{"formula": "AsNSr₂Zn", "sg": "P2₁/m", "case": "(100) surface, SrN-terminated, with Sr beneath", "xc": "r²SCAN", "theoretical band gap energy at the crystal face [eV]": 0.87}
{"formula": "Ni₂P₂Sc", "sg": "I4/mmm", "case": "(001) surface, terminated by half a layer of Sc, with P beneath", "xc": "r²SCAN", "surface energy per unit area [J m-2]": 1.34}
{"formula": "alpha-Hf2O(PO4)2", "sg": "C2/m", "case": "(10-1) surface, ending in HfO3 over O, from the bulk band edges", "xc": "r²SCAN", "ionization potential [eV]": 7.47}
{"formula": "Ca2SnSe3", "sg": "Immm", "case": "(011) surface, ending in half a plane of Sn over Se", "xc": "r2SCAN+rVV10", "surface energy per unit area [J m-2]": 0.52}
{"formula": "Cd₂S₃Zn", "sg": "Imm2", "case": "nickel substituting for zinc", "xc": "r2SCAN with HSE06 band edges", "free-to-bound emission linewidth at room temperature (electron capture in charge state +1) [eV]": 0.32}
{"formula": "Ca3Cu2O4I2", "sg": "I4/mmm", "xc": "r2SCAN+rVV10", "theoretical band-gap energy [eV]": 0.50}
{"formula": "C₃Cr₂Yb₂", "sg": "C2/m", "xc": "r²SCAN", "theoretical electronic band gap Eg with SOC included [eV]": 0.00}
{"formula": "BeSe₂Zn", "sg": "P4̄m2", "case": "(001) surface, terminated by half a layer of Be, with Se beneath, from the bulk band edges", "xc": "HSE", "ionization potential [eV]": 6.02}
{"formula": "dolomite-type B₂MgO₆Sn", "case": "magnesium on the tin site", "xc": "DD-RSH-CAM", "E(1-/2-) - E_VBM [eV]": 3.30, "E_CBM - E(1-/2-) [eV]": 4.56}
{"formula": "CoNi₃", "sg": "R3̄m", "case": "(101̄1) surface, Ni-terminated, with Ni and Co beneath and, on the other side, Ni-terminated, with Co beneath", "xc": "r²SCAN", "surface energy averaged over both terminations [J m-2]": 2.48, "mean direction-averaged surface stress (tensile positive) [N/m]": 2.0}
{"formula": "ordered Ba₀.₂₅Sr₀.₇₅S", "sg": "P4/mmm", "case": "(001) surface, BaS-terminated, with SrS beneath, from the bulk band edges", "xc": "HSE", "ionization potential [eV]": 4.54}
{"formula": "Zr2Si", "sg": "I4/mcm", "case": "dilute Hf solute", "xc": "r²SCAN", "remark": "it replaces Zr; with a chemical potential of -0.32 eV for the replaced atom", "ΔH_sol (elemental solute reference) [eV]": -0.24}
{"formula": "3R-CuInO₂", "case": "missing indium atom", "xc": "r2SCAN with HSE06 band edges", "remark": "further charges may be stable", "number of unpaired electrons (q = -2)": 1, "number of unpaired electrons (q = -3)": 0.00}
{"formula": "AlO₆Y₃", "sg": "Cmc2₁", "case": "missing yttrium atom, Wyck. 8b, frac. coords. 0.19 0.39 0.04", "xc": "r2SCAN with HSE06 band edges", "E(2+/1+) - E_VBM [eV]": 0.50, "E_CBM - E(2+/1+) [eV]": 5.58, "E(1+/0) - E_VBM [eV]": 1.11, "E_CBM - E(1+/0) [eV]": 4.97, "E(0/1-) - E_VBM [eV]": 1.45, "E_CBM - E(0/1-) [eV]": 4.62}
{"formula": "anti-Ruddlesden-Popper Ca₄OSb₂", "sg": "I4/mmm", "case": "hydrogen interstitial, in the growth regime where the defect forms most readily", "xc": "r2SCAN+rVV10 with HSE06 band edges", "formation energy (EF = Eg/2) [eV]": 1.45}
{"formula": "FeLa₃S₇Si", "sg": "P6₃", "case": "(112̄0) surface, La-terminated, with La and S beneath, from the bulk band edges", "xc": "r²SCAN", "electron affinity χ [eV]": 2.10}